Calculated properties

1. Ag2 Cd1 Ge1 S4 (I-42m, no. 121), neutral Cd-site vacancy (V_{Cd}), relative to the pure elements, supercell of 32 atoms: r²SCAN formation energy 3.0 eV
2. Au1 Br1 Ca2 O2 (R-3m, no. 166), neutral Au-site vacancy (V_{Au}), relative to the pure elements, supercell of 24 atoms: r²SCAN formation energy 2.4 eV
3. Al4 C6 Hf1 Zr2 (R3m, no. 160), neutral C-site vacancy (V_{C}) (site 4 of 6), relative to the pure elements, supercell of 52 atoms: r²SCAN formation energy 2.0 eV
4. Hf4 Mo1 Pd3 (P4/mmm, no. 123), neutral Hf antisite on the Mo site (Hf_{Mo}), relative to the pure elements, supercell of 32 atoms: r²SCAN formation energy 0.9 eV
5. Y6AsSb5 (C2/m), neutral Y-on-Sb antisite (site 2 of 3), 36-atom cell, from the pure elements: LDA (remark: doubtful: it includes the strain energy of another functional's geometry) formation energy 4.1 eV
6. Al1 Mg6 O8 (Fm-3m, no. 225), neutral O-site vacancy (V_{O}) (5-fold site), relative to the pure elements, supercell of 60 atoms: r²SCAN (remark: doubtful) formation energy 0.3 eV
7. RuZnSn4 (I4/mcm), neutral Zn-on-Sn antisite, 24-atom cell, from the pure elements: r2SCAN+D3(BJ) (remark: doubtful) formation energy 0.0 eV
8. Cr1 Rh8 (I4/mmm, no. 139), neutral Cr antisite on the Rh site (Cr_{Rh}) (next to 2 Cr and 10 Rh), 27-atom cell, Rh-rich growth conditions: HSE06 (remark: doubtful: it includes the strain energy of another functional's geometry) formation energy -4.8 eV